Simulation summary

1. α-cristobalite SiO2(101) slab with single (Q3) silanols at a coverage of 4.9 nm⁻², Hf atom (in C12H29HfN3; bonded to 3 N, and to 2 O of the surface) of the adsorbed product of the step O-Hf(NEt2)3* + H → O-Hf(NEt2)2(NEtCHMe)* + H2 (earlier: Hf(NEt2)4 binds at O-H and loses NEt2 as HNEt2), θ = 0.61 nm⁻²: r2SCAN ΔSCF on r2SCAN+rVV10 geometries (remark: not checked against measurements; the product may have lower forms; less sure for a transition metal in a compound) core-level Hf 4f7/2 binding-energy shift (relative to Hf bonded to 4 N in gaseous Hf(NEt2)4) 0.76 eV, initial-state part of the Hf 4f7/2 shift (relative to Hf bonded to 4 N in gaseous Hf(NEt2)4) 1.42 eV, final-state (screening) part of the Hf 4f7/2 shift (relative to Hf bonded to 4 N in gaseous Hf(NEt2)4) -0.66 eV
2. hydroxylated m-HfO2(-111) with terminal and bridging OH coverages of 2.3 and 2.3 nm⁻², surface Hf atom (bonded to 6 O, and to O of the adsorbate; 1.8 Å below the adsorbate-free surface's top heavy atom; one of 2 alike) beside reacted CO2 (turned into CHO3 (with OH from the slab, on Hf)), θ = 0.76 nm⁻²: r2SCAN ΔSCF on r2SCAN+rVV10 geometries (remark: its lab check passed, but had no case like this; other products may be lower; less sure for a transition metal in a compound) hafnium 4f7/2 core-electron binding energy shift (ΔCEBE) from the same level in the substrate 0.12 eV, initial-state contribution to the Hf 4f7/2 core-level shift relative to the substrate peak 0.01 eV, final-state (screening) contribution to the Hf 4f7/2 binding energy shift from the substrate line 0.11 eV